ωB97M-V//ωB97X-D3(BJ) predicts that gaseous MoCl3(OEt) (name: trichloro(ethoxo)molybdenum) has a weight of Mo-centered 4d orbitals in the relaxed anion's excess-electron orbital of 68 %, a weight of Cl-centered 3p orbitals in the relaxed anion's excess-electron orbital of 21 %, a weight of O-centered 2p orbitals in the relaxed anion's excess-electron orbital of 5 %, an added-electron orbital character not attributable to occupied free-atom shells (geometry-optimized anion) of 5 % and a r.m.s. radius of the attached electron's orbital in the geometry-optimised anion of 1.6 Å.